DD-PBE0 on HSE06 geometries predicts that Tc on Zr's site in monoclinic ZrO2 [P21/c] (charge -3, spin 1, about C1 symmetry, nucleus: O with 1 Tc at 2.07 Å and 3 Zr at 2.09 to 2.25 Å, 2.07 Å from the atom with the most spin) (remark: this charge is never the stable one; the ground state is unsure) has an isotropic ¹⁷O HFCC of -4.72 MHz, a ¹⁷O anisotropic hfi parameter (A∥ − a)/2 of 2.53 MHz, a ¹⁷O quadrupole coupling constant of -1.79 MHz and a Voronoi spin population of the atom of 0.063 electrons.
r2SCAN on HSE06 geometries predicts that the Si_La-H_i complex in hexagonal La2O3 (charge +1, spin 1/2, about C1 symmetry, nucleus: O with 4 La at 2.32 to 2.43 Å, 4.6 Å from the atom with the most spin) (remark: this charge is never the stable one; probably depends on the cell's size; in a test radical the isotropic part was over 25% off the all-electron value) has an isotropic ¹⁷O HFCC of -4.60 MHz and a ¹⁷O anisotropic hfi parameter (A∥ − a)/2 of -4.21 MHz.